First-principles data

N on Te's site in rhombohedral Bi2Te3 (R-3m) (on the 6c site with 3 Bi + 2 Te neighbours at a mean 3.36 Å) was studied in DD-RSH-CAM, where its distance from the N atom to its nearest neighbour, Bi (charge -1) equals 2.23 Å and its displacement of the N atom from the lattice site (charge -1) equals 0.97 Å.